Sr2TiPbO6 (strontium titanium lead oxide) (Fm-3m) by DFT (PBEsol) → ν (Hill average) 0.295, longitudinal sound speed in the polycrystalline material 6.173 km s⁻¹, isotropic aggregate VS 3.327 km s⁻¹, θD from elastic constants 466.5 K
TiSeTe (F-43m) by r2SCAN meta-GGA → ν (Hill average) 0.291, longitudinal sound speed in the polycrystalline material 3.435 km s⁻¹, isotropic aggregate VS 1.864 km s⁻¹, θD from elastic constants 209.4 K
L21 SnRu2Ti by DFT (PBEsol) → ν (Hill average) 0.282, longitudinal sound speed in the polycrystalline material 6.151 km s⁻¹, isotropic aggregate VS 3.389 km s⁻¹, θD from elastic constants 455.5 K
KSrP (F-43m) by DFT-LDA → ν (Hill average) 0.293, longitudinal sound speed in the polycrystalline material 4.381 km s⁻¹, isotropic aggregate VS 2.369 km s⁻¹, θD from elastic constants 249.1 K
A15 SnMo3 by DFT (PBEsol) → ν (Hill average) 0.296, longitudinal sound speed in the polycrystalline material 6.074 km s⁻¹, isotropic aggregate VS 3.269 km s⁻¹, θD from elastic constants 429.0 K
La3GaO (lanthanum gallium oxide) (Pm-3m) by r2SCAN meta-GGA → ν (Hill average) 0.271, longitudinal sound speed in the polycrystalline material 4.335 km s⁻¹, isotropic aggregate VS 2.428 km s⁻¹, θD from elastic constants 274.9 K
Zn-Co-Ni compound Zn2CoNi (C2/m) by DFT (PBEsol) → ν (Hill average) 0.336, longitudinal sound speed in the polycrystalline material 5.251 km s⁻¹, isotropic aggregate VS 2.608 km s⁻¹, θD from elastic constants 384.8 K
A15 Mo3Al (Pm-3n) by PET-OMAD-S (machine-learned potential) → ν (Hill average) 0.255, longitudinal sound speed in the polycrystalline material 6.790 km s⁻¹, isotropic aggregate VS 3.895 km s⁻¹, θD from elastic constants 523.8 K
HfO2 (C2/m) by r2SCAN meta-GGA (remark: doubtful: two programs disagree under PBEsol) → ν (Hill average) 0.363, longitudinal sound speed in the polycrystalline material 5.731 km s⁻¹; vs measured: HfO2 (phase not stated): Poisson's ratio 0.25 (bulk value)
Hf-Ru-Co-Al compound HfRuCoAl (F-43m) by DFT (PBEsol) → ν (Hill average) 0.274, longitudinal sound speed in the polycrystalline material 5.685 km s⁻¹, isotropic aggregate VS 3.171 km s⁻¹, θD from elastic constants 435.1 K
CsRbKSb (F-43m) by DFT (PBEsol) → ν (Hill average) 0.249, longitudinal sound speed in the polycrystalline material 2.510 km s⁻¹, isotropic aggregate VS 1.451 km s⁻¹, θD from elastic constants 139.2 K
Ag-In-Sn compound AgInSn (Amm2) by DFT (PBEsol) → ν (Hill average) 0.376, longitudinal sound speed in the polycrystalline material 3.199 km s⁻¹, isotropic aggregate VS 1.425 km s⁻¹, θD from elastic constants 169.7 K
Ba2AlNbO6 (Fm-3m) by PET-OMAD-S (machine-learned potential) → ν (Hill average) 0.255, longitudinal sound speed in the polycrystalline material 6.714 km s⁻¹, isotropic aggregate VS 3.852 km s⁻¹, θD from elastic constants 548.1 K
V-Pd compound V3Pd (Cmmm) by DFT (PBEsol) → ν (Hill average) 0.387, longitudinal sound speed in the polycrystalline material 5.850 km s⁻¹, isotropic aggregate VS 2.508 km s⁻¹, θD from elastic constants 355.8 K
CaAuC2 (calcium gold carbide) (Amm2) by DFT (PBEsol) → ν (Hill average) 0.281, longitudinal sound speed in the polycrystalline material 4.598 km s⁻¹, isotropic aggregate VS 2.538 km s⁻¹, θD from elastic constants 345.1 K
Ta3HfCN3 (Pm-3m) by DFT-LDA → ν (Hill average) 0.284, longitudinal sound speed in the polycrystalline material 6.277 km s⁻¹, isotropic aggregate VS 3.450 km s⁻¹, θD from elastic constants 520.6 K
HfAuPtZn (F-43m) by DFT (PBEsol) → ν (Hill average) 0.458, longitudinal sound speed in the polycrystalline material 3.512 km s⁻¹, isotropic aggregate VS 0.981 km s⁻¹, θD from elastic constants 130.5 K
Zr-Ir-Rh-Ni compound ZrIrRhNi (Pmmm) by DFT (PBEsol) → ν (Hill average) 0.289, longitudinal sound speed in the polycrystalline material 5.549 km s⁻¹, isotropic aggregate VS 3.024 km s⁻¹, θD from elastic constants 413.5 K
MgHfIrRh (F-43m) by HSE06 hybrid DFT → ν (Hill average) 0.289, longitudinal sound speed in the polycrystalline material 4.886 km s⁻¹, isotropic aggregate VS 2.663 km s⁻¹, θD from elastic constants 352.0 K
Ag2LiRhH6 (silver lithium rhodium hydride) (Fm-3m) by PET-OMAD-S (machine-learned potential) → ν (Hill average) 0.407, longitudinal sound speed in the polycrystalline material 3.918 km s⁻¹, isotropic aggregate VS 1.554 km s⁻¹, θD from elastic constants 259.4 K
La-Ru compound LaRu (Pm-3m) by HSE06 hybrid DFT → ν (Hill average) 0.350, longitudinal sound speed in the polycrystalline material 3.981 km s⁻¹, isotropic aggregate VS 1.912 km s⁻¹, θD from elastic constants 227.5 K
LiMgPdSn-type CoFeMnSi by BEEF-vdW → ν (Hill average) 0.286, longitudinal sound speed in the polycrystalline material 7.104 km s⁻¹, isotropic aggregate VS 3.892 km s⁻¹, θD from elastic constants 580.6 K
antiperovskite SnY3C by DFT (PBEsol) → ν (Hill average) 0.196, longitudinal sound speed in the polycrystalline material 5.525 km s⁻¹, isotropic aggregate VS 3.397 km s⁻¹, θD from elastic constants 394.9 K
RbPN2 (Fd-3m) by r2SCAN meta-GGA → ν (Hill average) 0.218, longitudinal sound speed in the polycrystalline material 8.822 km s⁻¹, isotropic aggregate VS 5.296 km s⁻¹, θD from elastic constants 741.4 K